- Tl3MnO4 (P63): HSE06 theoretical min. direct gap 2.72 eV, theoretical E_g (with SOC) 2.66 eV
- Fe4Si7Zr4 (I4/mmm, #139), (210) slab: r2SCAN surface energy σ 2.4 J/m^2
- CuGa3P2Se2 (Fmm2): r2SCAN ΔE_f -0.5 eV/atom
- BGe3Ta5 (P63/mcm, #193): r2SCAN+rVV10, for the best-conducting or the mean polarisation (remark: above a zero of ε1 at 1.33 eV that is too damped to count) lowest plasmon energy for the electric field along the most conductive direction or averaged over directions 21.15 eV
- Al6Ca2Zn3 (P-62m, #189): r2SCAN magnetic moment 0.0 Bohr magnetons per atom
- CdCu2Se4Si (I-42m, #121), temperature: 300, bands: hse06, carriers: holes, doping: 19: strained cells' levels (r2SCAN, without spin-orbit coupling) deformation potential E_def of the valence band 1.6 eV
- N5Sc4Ta (Immm, #71): Ziman's formula (on r2SCAN's electron-phonon coupling, with PBEsol's spin-orbit correction) relative temperature coefficient of the electron-phonon resistivity, d(ln ρ)/dT, at room temperature 0.392 % per K
- cubic I6Rb2Sn: r2SCAN shear modulus 5 GPa, Young's modulus 14 GPa